Calculated properties

cadmium cyanamide (CdCN$_2$) [R$\bar{3}$m], Sn$_{\mathrm{Cd}}$ defect, 1/8 substitution by DFT (LDA) => theoretical largest E$_g$ near the Fermi energy 1.661 eV, theoretical HOMO-LUMO gap 1.661 eV